Within HSE, a Sc-for-C substitution in 4H-SiC (4H polytype, hexagonal (h) C site, charge +1, Sc relaxed off the site, like an interstitial beside a vacancy) (remark: from a small supercell, whose images affect the defect strongly) is found to have a d(Sc–C) for the 3rd–4th closest C atoms among the neighbours of Sc and of its original site of 2.43 Å, a Sc–C stretching force constant for the 3rd to 4th nearest C among the neighbors of Sc and of its initial site of 2.5 eV/Å², a Sc–Si distance (4th to 5th nearest Si among the neighbors of Sc and of its initial site) of 2.45 Å, a stretching constant k(Sc–Si) for the 4th–5th nearest Si among atoms neighboring Sc or its starting site of 8.7 eV/Å², a distance r(Sc–Si) to the 6th nearest Si (counting atoms neighbouring Sc or its site before relaxation) of 3.03 Å and a Sc–Si bond-stretching force constant (6th closest Si atom among the neighbours of Sc and of its original site) of 0.3 eV/Å².